| formula | symmetry | system | method | result |
|---|---|---|---|---|
| CoLiP2O7 | C2 | element: Li | r2SCAN+U | mean binding energy of lithium in the compound 5.79 eV per atom; V_avg for 100% Li extraction 5.79 V; volume change upon lithium uptake relative to the lithium-free structure 0.0 %; voltage averaged over the extraction of all lithium 5.79 V |
| Nb2GdB6 | P6/mmm | - | r²SCAN | formation enthalpy -0.76 eV per atom |